Calculated properties

Sr2Sb2O7 (space group Imma) / DFT-r2SCAN / volume: 13.6 Å3/atom
CuInZrSe2S (space group P-3m1), (0001) facet, another termination / r2SCAN+rVV10 / E_surf: 0.41 J/m^2
PdSnSi22O48 (space group C2/m) / r2SCAN0 / theoretical band gap Eg: 4.68 eV
barium lead zirconium oxide (BaPbZr2O6) (space group R3) / DFT-r2SCAN / self-trapped hole (STH) binding energy: 0.54 eV / depth of the in-gap state of the self-trapped hole: 1.38 eV